DFT results

r2SCAN gives Au4Ag3Pd4 (Immm, #71) a reflectance at a wavelength of 450 nm of 54 %, a reflectance at a wavelength of 550 nm of 55 %, a reflectance at a wavelength of 633 nm of 58 % and a reflectance at a wavelength of 650 nm of 59 %.
r2SCAN predicts that CuNi5Ge2 (Pbam, #55) has a reflectance at a wavelength of 450 nm of 54 %, a reflectance at a wavelength of 550 nm of 61 %, a reflectance at a wavelength of 633 nm of 67 % and a reflectance at a wavelength of 650 nm of 68 %.
r2SCAN gives CuPd2Sc3 (P-3m1, #164) a reflectance at a wavelength of 450 nm of 24 %, a reflectance at a wavelength of 550 nm of 39 %, a reflectance at a wavelength of 633 nm of 57 % and a reflectance at a wavelength of 650 nm of 60 %.
r2SCAN predicts that InIr5Y2B2 (P4/mbm, #127) has a reflectance at a wavelength of 450 nm of 49 %, a reflectance at a wavelength of 550 nm of 51 %, a reflectance at a wavelength of 633 nm of 51 % and a reflectance at a wavelength of 650 nm of 52 %.